DFT results

With r2SCAN meta-GGA, we obtain for SnCo2Pd5 in I4/mmm, tetragonal a density of states within about 0.2 eV of the Fermi level of 0.576 states/eV per atom, a spin polarisation near the Fermi level of -47.54 %, a shear modulus (Hill average) of 55.63 GPa, a Young's modulus (Hill average) of 150.3 GPa, an elastic constant C11 of 219.8 GPa and an elastic constant C12 of 152.2 GPa.
With DFT (PBEsol), we obtain for Mg2CaGe2 in I4/mmm, tetragonal a density of states within about 0.2 eV of the Fermi level of 0.363 states/eV per atom, a shear modulus (Hill average) of 20.47 GPa, a Young's modulus (Hill average) of 54.27 GPa, an elastic constant C11 of 93.81 GPa, an elastic constant C12 of 21.28 GPa and an elastic constant C13 of 33.54 GPa.
Calculations on AgNbHf in I4mm, tetragonal with DFT (PBEsol) yield a density of states within about 0.2 eV of the Fermi level of 0.692 states/eV per atom, a mean Fermi velocity of 3.973 10⁵ m/s, a shear modulus (Hill average) of 29.06 GPa, a Young's modulus (Hill average) of 81.41 GPa, an elastic constant C11 of 214.3 GPa and an elastic constant C12 of 76.95 GPa.
With SCAN+rVV10, we obtain for Y2Ag in P-62m (at 2 GPa) a density of states within about 0.2 eV of the Fermi level of 0.638 states/eV per atom.
Calculations on CdZn4Se5 in I4/mmm (on the lattice of PbZn4Se5) with GAM yield a density of states within about 0.2 eV of the Fermi level of 0.359 states/eV per atom.
With AM05, we obtain for PdPtSi2 in P21/m, monoclinic (+3.6% biaxial strain in the (010) plane, other dimensions held) a density of states within about 0.2 eV of the Fermi level of 0.282 states/eV per atom.
Calculations on AuAg2Sb4 in C2/m, monoclinic (-1% biaxial strain in the (001) plane) with HSE06 hybrid DFT yield a density of states within about 0.2 eV of the Fermi level of 0.451 states/eV per atom.
Calculations on Al4FeSc2Si2 in I4/mmm, tetragonal with DFT-LDA yield a density of states within about 0.2 eV of the Fermi level of 0.439 states/eV per atom.
Calculations on Sr2Mg5Si3 in P4mm with WC yield a density of states within about 0.2 eV of the Fermi level of 0.279 states/eV per atom.
Calculations on SnCo2Fe in P4/mmm, tetragonal (+0.8% biaxial strain in the (001) plane) with DFT (PBEsol) yield a density of states within about 0.2 eV of the Fermi level of 0.892 states/eV per atom, a mean Fermi velocity of 2.465 10⁵ m/s, a spin polarisation near the Fermi level of -55.05 %, a largest spin moment on one atom of 2.805 μB, an energy relative to the unstrained cell of 0.239 meV/atom and a mean in-plane stress, positive in tension of 0.804 GPa.
Calculations on AgY4Mg3 in P4/mmm, tetragonal (-1.5% biaxial strain in the (110) plane) with HSE06 hybrid DFT yield a density of states within about 0.2 eV of the Fermi level of 0.689 states/eV per atom.
With AM05, we obtain for In4Sb3Se in Pmm2, orthorhombic (on the lattice of Sc4Sb3Se) a density of states within about 0.2 eV of the Fermi level of 0.381 states/eV per atom.
Calculations on Co2Al3Mo3 in Pmm2, orthorhombic with DFT (PBEsol) yield a density of states within about 0.2 eV of the Fermi level of 0.892 states/eV per atom, a spin polarisation near the Fermi level of -7.54 % and a largest spin moment on one atom of 0.248 μB.
With rev-vdW-DF2, we obtain for Bi3Se4 in R-3m, rhombohedral (-2% uniaxial strain along [0001]) a density of states within about 0.2 eV of the Fermi level of 0.406 states/eV per atom, an energy relative to the unstrained cell of 0.771 meV/atom and a uniaxial stress, positive in tension of -0.451 GPa.
With r2SCAN meta-GGA, we obtain for RuZrTi2N4 in P-6m2, hexagonal a density of states within about 0.2 eV of the Fermi level of 0.725 states/eV per atom.
With r2SCAN meta-GGA, we obtain for Mn4MoTi in F-43m, cubic (+1.6% biaxial strain in the (001) plane, other dimensions held) (remark: doubtful: the average over energy may be far from the value at the Fermi level itself, and can even change the other way) a density of states within about 0.2 eV of the Fermi level of 1.512 states/eV per atom.
Calculations on tetragonal YC2 in I4/mmm, tetragonal (-1% uniaxial strain along [110]) with TM yield a density of states within about 0.2 eV of the Fermi level of 0.257 states/eV per atom and a mean Fermi velocity of 9.221 10⁵ m/s.
Calculations on Sn2Pt3NiLa4 in Cm, monoclinic (+2% biaxial strain in the (010) plane, other dimensions held) with DFT (PBEsol) yield a density of states within about 0.2 eV of the Fermi level of 0.696 states/eV per atom, an energy relative to the unstrained cell of 11.21 meV/atom and a mean in-plane stress, positive in tension of 3.606 GPa.
With r²SCAN+D3(BJ), we obtain for W3Si2 in P4/mbm, tetragonal (on the lattice of Nb3Si2) a density of states within about 0.2 eV of the Fermi level of 0.608 states/eV per atom.
Calculations on Co3Ir in Pm-3m, cubic (on the lattice of IrPd3) with r²SCAN+SOC (remark: doubtful) yield a density of states within about 0.2 eV of the Fermi level of 0.862 states/eV per atom.
Calculations on SnSc4Se3 in Cmmm, orthorhombic with MVS yield a density of states within about 0.2 eV of the Fermi level of 0.438 states/eV per atom.
With DFT (PBEsol), we obtain for Ni3Co2 in Immm, orthorhombic a density of states within about 0.2 eV of the Fermi level of 1.107 states/eV per atom and a spin polarisation near the Fermi level of -72.47 %.
Calculations on Co3Sr2Sb4 in P-4m2, tetragonal with WC yield a density of states within about 0.2 eV of the Fermi level of 0.748 states/eV per atom, a spin polarisation near the Fermi level of -10.90 % and a largest spin moment on one atom of 0.856 μB.
Calculations on Cu3Ag5 in I4mm, tetragonal with DFT-LDA yield a density of states within about 0.2 eV of the Fermi level of 0.259 states/eV per atom.